First-principles data

| Crystal | Case | Theory | Remark | Result |
|---|---|---|---|---|
| Ge vacancy defect near the (001) Ge/HfO2 interface | 1.8 Å into the germanium beneath its HfO2-covered top (001) surface (interface 1), position bonded to 4 Ge | HISS | one site in one model; one charge is only metastable; includes a wider rearrangement of the stack; not converged with the cell's size; the same calculation in HSE06 missed its lab check | E(+1/0) − E_V, with E_V of Ge 2.40 eV; E(-2/-3) − E_V, with E_V of Ge 2.53 eV; E(-2/-4) − E_V, with E_V of Ge 1.99 eV; E(-3/-4) − E_V, with E_V of Ge 1.44 eV |
| Ge vacancy defect near the (001) Ge/GeO2 interface | site with 4 bonded Ge neighbours, 8.4 Å into Ge from interface 2 | hybrid DFT (HSE06) | one site in one model; one charge is only metastable; not converged with the cell's size; this method missed its lab check | E(+1/0) − E_V, with E_V of Ge -0.34 eV; thermodynamic transition level (+1/0), energy below the conduction band minimum of Ge 1.00 eV; thermodynamic transition level ε(+1/0) relative to the valence band maximum of amorphous GeO2 2.86 eV; energy from the +1/0 transition level up to the amorphous GeO2 CBM 2.32 eV; E(-3/-4) − E_V, with E_V of Ge 0.91 eV; thermodynamic transition level (-3/-4), energy below the conduction band minimum of Ge -0.24 eV |